Simulation summary

We ran r2SCAN meta-GGA on Zr3TiPb2O4 (space group Amm2) and found that its mean distance from Ti to its 4 nearest neighbours is 2.145 Å.
When Hf3TiN4Br4 (space group Pm) is calculated with r2SCAN+D3(BJ), the mean distance from Ti to its 4 nearest neighbours is 2.029 Å and the mean distance from Hf to its 4 nearest neighbours is 2.127 Å.
When HfTi3N4Br4 (space group Pm) is calculated with r2SCAN+D3(BJ), the mean distance from Ti to its 4 nearest neighbours is 2.018 Å and the mean distance from Hf to its 4 nearest neighbours is 2.118 Å.